DFT results

compound; space group; system; functional; remark; effective activation energy at 300 °C of diffusion by the Re antisite-vacancy pair, formation plus migration (along c) [eV]
Al1 Re2; I4/mmm, no. 139; Re-rich by 0.2 at.%; r²SCAN + dilute-defect thermodynamics; this method missed its lab check on diffusion in compounds; 6.51